crystal & space group & case & theory & result \\
\hline
PbSe & Cmcm & +2.4% uniaxial strain along [100], other dimensions held & rev-vdW-DF2 & average distance from each atom to its closest neighbor 2.834 Å; shortest Pb nearest-neighbour distance 2.834 Å; longest Pb–neighbour distance in the first coordination sphere 3.132 Å \\
K2NaGaP2 & Ibam & +3% uniaxial strain along [010], other dimensions held & PBE & average distance from each atom to its closest neighbor 2.810 Å; shortest P nearest-neighbour distance 2.489 Å; longest P–neighbour distance in the first coordination sphere 2.489 Å \\
Ga3B2As4Sb & R3m & +2% biaxial strain in the (0001) plane, other dimensions held & PBE & average distance from each atom to its closest neighbor 2.310 Å; shortest B nearest-neighbour distance 2.085 Å; longest B–neighbour distance in the first coordination sphere 2.366 Å \\
Al2PtCo & Fm-3m, no. 225 & on the lattice of CoNiAl2 & PBE & average distance from each atom to its closest neighbor 2.493 Å; mean bond length between the Pt site and its 8 nearest neighbours 2.493 Å \\